{"formula": "Si(100)-(2×1):Cl with one Cl on each dimer atom", "case": "etch step (*Si)2(*SiCl)Si• + IF5(g) → (*Si)2(*SiCl)SiF + IF4(g) (the dangling bond taking F from IF5), 1.18 nm² slab cell", "xc": "r2SCAN+rVV10", "silicon-fluorine distance in the transition-state geometry, for the bond that forms [Å]": 2.38, "interatomic F-I distance in the activated complex (bond cleaved by the reaction) [Å]": 1.95, "lower limit of the imaginary vibrational frequency at the transition state [cm⁻¹]": 281}
{"formula": "α-cristobalite SiO2(101) surface with 4.9 single silanols/nm²", "case": "etch step (*O)Si(CH3)3 + HF(g) → *OH + SiF(CH3)3(g) (HF breaking the last Si-O back bond), A_cell = 1.63 nm²", "xc": "r2SCAN+rVV10", "Si-F distance at the transition state (a bond that the reaction forms) [Å]": 2.00, "O-H distance at the transition state (a bond that the reaction forms) [Å]": 1.01, "fluorine–hydrogen separation in the transition state for the bond that breaks [Å]": 1.56, "silicon–oxygen separation in the transition state for the bond that breaks [Å]": 1.93, "lower limit of the transition-state imaginary vibrational frequency [cm⁻¹]": 203}
{"formula": "Si0.5Ge0.5(100)-(2×1) surface, each dimer atom capped by one F", "case": "etch step F(g) → F (on the site's own Si), with the surface's Ge-Si (the named bond) parted (the first reaction of F• near the Si-Ge dimer bond of (*Ge)2(*GeF)SiF), Si site with initial d(Si–F) = 1.59 Å and d(Si–Ge) = 2.38, 2.39, 2.46 Å, 1.22 nm² supercell", "xc": "r2SCAN+rVV10", "remark": "its electronic state is in doubt; one random arrangement of the alloy; the etchant has already bound at the start; the saddle may be that of another motion", "silicon-fluorine distance in the transition-state geometry, for the bond that forms [Å]": 2.29, "lower limit of the imaginary vibrational frequency at the transition state [cm⁻¹]": 266}
{"formula": "a-Si2N2O (1.7 NH2 nm⁻², 3.4 OH nm⁻², 3.4 NH nm⁻²)", "case": "etch step (*NH)2(*O)SiF + HF(g) + H2O(g) → (*NH)(*O)SiF2 + *NH2 + H2O(g) (HF breaking the Si-N back bond, with H2O as the proton's relay), at the Si initially coordinated to one F (1.59 Å), one O (1.64 Å) and two N (1.69, 1.71 Å), cleavage of its 1.71 Å bond, 1.18 nm² surface cell", "xc": "r2SCAN+rVV10", "remark": "one patch of a glass that a learned potential made; one site of one small amorphous model; the surface is metastable, as it has a lower form", "Si-F distance at the transition state (a bond that the reaction forms) [Å]": 1.88, "O-H distance at the transition state (a bond that the reaction forms) [Å]": 1.05, "N-H distance at the transition state (a bond that the reaction forms) [Å]": 1.59, "fluorine–hydrogen separation in the transition state for the bond that breaks [Å]": 1.39, "oxygen–hydrogen separation in the transition state for the bond that breaks [Å]": 1.07, "silicon–nitrogen separation in the transition state for the bond that breaks [Å]": 1.80}